Task: estimate the SevenNet-l3i5 (machine-learned potential) result for CaIr3B (Pm-3m).
Answer: average volume per atom 15.2 Å3/atom